DFT results

Crystal & System & Method & Remark & Shortest bond from adsorbate F to surface Sr [Å] & Shortest bond from adsorbate W to surface O [Å] & Largest change in W-F bond length on adsorption [Å] \\
\hline
SrO-terminated tetragonal SrTiO₃(001), hydroxylated with 3.3 two-Sr-bridging OH and 3.3 lattice OH per nm², with WF₆ adsorbed & adsorbed without dissociation, 0.83/nm² & r2SCAN+rVV10 & the real surface's reconstruction is left out; the surface is metastable, as it has a lower form; a bond of the surface opens & 2.56 & 1.79 & 0.150 \\